Within r2SCAN meta-GGA, a neutral carbon vacancy (site 5 of 7) in hafnium tantalum carbide Hf₃Ta₄C₇ [P1] (42-atom supercell, elemental reference states) is found to have a formation energy of 1.54 eV.
a B₃PAsSb(0 1 0) slab [Cm] (film thickness 8.5 Å) was studied in r2SCAN meta-GGA, where its electron affinity equals 4.73 eV.
an intermetallic PtNi₆Zn₂(1 0 0) slab [C2/m] (film thickness 7.6 Å) was studied in vdW-DF, where its magnetic moment equals 0.30 μB per atom.
Within r2SCAN meta-GGA, a neutral silicon vacancy (next to 3 Ni and 6 Ta) in tantalum nickel silicide TaNiSi [P6̄2m] (27-atom supercell, elemental reference states) is found to have a formation energy of 2.95 eV.
Within HSE06 hybrid DFT, the yttrium cobalt germanide YCoGe₂ [Cmcm] is found to have a computed band gap of 0.00 eV.
Within v2-sregTM, a neutral platinum vacancy (next to 6 Pt and 6 Rh) in intermetallic Rh₃Pt₅ [C2] (32-atom host supercell) is found to have a density of states within about 0.4 eV of the Fermi level of 1.523 states/eV per atom.
Within DFT (PBEsol), the titanium niobium chromium antimonide Ti₈Nb₂CrSb₅ [C2] is found to have a density of states within about 0.4 eV of the Fermi level of 0.886 states/eV per atom.
Within r2SCAN meta-GGA, In₂TeS [Pmn2₁] (remark: doubtful: it relaxed to a cell whose proportions differ from the given one's by over 8%) is found to have a lowest optical phonon at the zone centre (negative if imaginary) of 33.80 cm⁻¹.
Within HSEsol, the barium cadmium antimonide Ba₂CdSb₂ [Cmc2₁] is found to have a computed smallest direct gap of 0.967 eV.
a Rb₂GeClBr₃(1 0 0) slab [Immm] (film thickness 7.8 Å) was studied in HSE06 hybrid DFT, where its surface energy equals 0.14 J/m².
Within HSE06 hybrid DFT, substitutional barium on the potassium site (next to 3 Bi and 6 K) in intermetallic RbK₂Bi [P6̄m2] (1 in every 12 substituted) (remark: doubtful: the moment doesn't fit the electron count, so bands are partly filled on this k-mesh) is found to have a computed gap between filled and empty levels of 0.000 eV, a net spin moment of the cell of 0.750 μB and a largest spin moment on one atom of 0.106 μB.
Within r2SCAN meta-GGA, intermetallic ZrNbFeCo₃ [R3m] (remark: doubtful) is found to have a largest spin moment on one atom of 2.355 μB.
A neutral Cu vacancy in a sheet of CuAsO2 (32-atom cell, from the pure elements) was studied in MACE-MPA-0+D3(BJ) (machine-learned potential), where its formation energy equals -0.13 eV.
Within r2SCAN meta-GGA, a (100) film of ScGeO (about 7 Å thick (on the ordered crystal's own axes), with La for the outermost Sc) (remark: doubtful) is found to have a density of states within about 0.2 eV of the Fermi level of 0.261 states/eV per atom.
A two-dimensional crystal of ZrTeS₄ [P2/m] (layer count 2) was studied in rVV10, where its ionization energy equals 6.26 eV.
A neutral indium vacancy (next to 4 In and 8 Sn) in intermetallic In₃Sn₅ [Pmmm] (Sn-rich limit, 32-atom supercell) was studied in HSE06 hybrid DFT (remark: doubtful: it includes the strain energy of another functional's geometry), where its formation energy equals 0.54 eV.